{"compound": "Ag3As4LiSr4", "space_group": "I-42m", "method": "PBE0", "remark": "doubtful: it includes the strain energy of another functional's geometry", "ΔE_mix vs. P4/nmm LiSrAs and P4/nmm AgSrAs [meV/atom]": -6.107}